formula & space group & case & functional & remark & atomic f spin population ρ$_{f}$ (PAW sphere) [electrons] \\
\hline
ordered Hf$_{0.5}$Zr$_{0.5}$O$_{2}$ & Pc, monoclinic & La dopant on a Hf site paired with a Sc dopant on a Hf site, polar orthorhombic phase, Hf and Zr in alternate (001) planes, charge -1, spin 1/2, about C1 symmetry, nucleus: Zr with 7 O at 2.03 to 2.30 Å, 3.96 Å from the atom with the most spin & HSE06 & this charge is never the stable one & 0.001 \\